formula & system & method & remark & result \\
\hline
an adlayer of N(CH3)2 on Si-terminated Mo3Si(110) & 1.35 nm² cell & rev-vdW-DF2 & not checked against measurements & mean formation energy per adsorbate (0.7 per nm², against CH4(g), NH3(g) and H2(g)) 0.97 eV; mean formation energy per adsorbate (1.5 per nm², against CH4(g), NH3(g) and H2(g)) 0.97 eV; mean formation energy per adsorbate (2.2 per nm², against CH4(g), NH3(g) and H2(g)) 0.98 eV; mean formation energy per adsorbate (3.0 per nm², against CH4(g), NH3(g) and H2(g)) 0.97 eV; mean formation energy per adsorbate (3.7 per nm², against CH4(g), NH3(g) and H2(g)) 1.11 eV; mean formation energy per adsorbate (4.4 per nm², against CH4(g), NH3(g) and H2(g)) 1.21 eV \\
an adlayer of atomic Br on Si-terminated Mo5Si3(110) & 1.01 nm² cell & rev-vdW-DF2 & not checked against measurements; the surface itself rearranges & mean formation energy per adsorbate (9.9 per nm², against Br2(g)) -1.28 eV \\
Cp-covered Mo(110) & 1.75 nm² cell & rev-vdW-DF2 & not checked against measurements; a forced packing, past saturation & mean formation energy per adsorbate (4.6 per nm², against CH4(g) and H2(g)) 4.59 eV \\
adlayer of atomic Al on Al-terminated θ-CuAl2(001) & 1.46 nm² cell & r2SCAN+rVV10//rev-vdW-DF2 & not checked against measurements; lies above a mixture of thinner and denser layers in rev-vdW-DF2 & mean formation energy per adsorbate (2.7 per nm², against Al(s)) 0.18 eV; mean formation energy per adsorbate (5.5 per nm², against Al(s)) 0.10 eV; mean formation energy per adsorbate (8.2 per nm², against Al(s)) 0.04 eV \\